First-principles data

crystal	symmetry	case	theory	result
orthorhombic C₂HfSc₂	Immm, no. 71	-	MACE-MPA-0 (machine-learned potential)	enthalpy of formation -0.61 eV atom⁻¹
LiNbOsPb	F-43m	-	SevenNet-l3i5+D3(BJ) (machine-learned potential)	V/N 16.6 A^3/atom
LaCuAl3	I4mm	on the lattice of LaAuAl3	PBEsol	computed band gap Eg 0.00 eV
rhombohedral Ca₂PdSe	R3̄m, no. 166	-	r²SCAN	V/N 25.8 A^3/atom
monoclinic Ag₂GeS₃TeZn	Cm, no. 8	-	HSE06	computed band gap Eg 1.08 eV
Ni2CuMg3	P-3m1	-	PBEsol	enthalpy of formation -0.08 eV atom⁻¹
trigonal ordered ZnS₀.₈Te₀.₂	P3m1, no. 156	-2% uniaxial strain along [1-100]	HSE06	lowest zone-center optical phonon frequency (negative if imaginary) 23.05 1/cm
B2 AlPd	Pm3̄m, no. 221	-	PBEsol	D(E) averaged from about 0.2 eV below to about 0.2 eV above EF 0.316 states/eV per atom; ⟨vF⟩ 10.46 10⁵ m/s; G_Hill 55.51 GPa; E_VRH 150.3 GPa; elastic constant C11 207.4 GPa; elastic constant C12 153.7 GPa